Calculated properties

| crystal | system | functional | solute-to-nearest-Rh distance for the Pd solute [angstrom] | Pd solute charge from Bader analysis [e] | site volume of the Pd solute from Voronoi tessellation [Å3] |
|---|---|---|---|---|---|
| Pd at the Σ5 (001) twist GB in fcc Rh | optimal segregation site, A = 0.72 nm² per solute atom | r²SCAN | 2.75 | -0.09 | 15.6 |